Calculated properties

Compound, Symmetry, System, Method, Remark, Result
bare zinc-blende ZnS(110), -, "etch step (*Br)(*SH)2ZnBr → the surface without it + ZnBr2(g) (ZnBr2 leaving; once the site has reacted with 2 HBr), 1.22 nm² surface cell", r²SCAN+rVV10, not checked against measurements, ΔE to the separated products 1.26 eV
RuSi (ruthenium monosilicide), #221, "vacancy-assisted Cr migration, substituting for Ru, as a complex with a vacant Ru site", optB86b-vdW on r²SCAN geometries, the same calculation in r2SCAN missed its lab check; may not be converged with the cell's size; an upper bound; sensitive to the numerical settings, activation energy of diffusion at a fixed vacancy concentration 3.55 eV